* spinel CdY₂S₄: PBEsol ΔHf -1.7 eV per atom
* zinc pyroarsenate (#12): HSE06@PBE calculated minimum direct band gap 4.158 eV
* ordered PbS₀.₅Te₀.₅ (#156): PBE0 calculated minimum direct band gap 1.107 eV
* NiBi2PbO6 (R3): PBE+U net magnetic moment μ 0.2 μB/atom
* HfWO₄ (#31), under biaxial strain of +2.4% in the (001) plane: WC volume per atom 12 Å³/atom
* AlB₂N₃ (#8), 3 GPa: GW (G0W0@PBE) calculated bandgap 4.5 eV
* ordered Ga₀.₂₅Al₀.₇₅P₀.₂₅Sb₀.₂₅As₀.₅ (#38): PBE unit-cell edge length a 4.101 angstrom, lattice constant b 8.217 angstrom, c 11.58 angstrom, volumetric mass density 3.857 g/cm^3, average nearest-neighbour interatomic distance 2.465 angstrom
* SnC₁₁ (#187): GFN1-xTB (tight binding) (remark: without LO-TO splitting) highest Γ-point phonon frequency 2429 cm^-1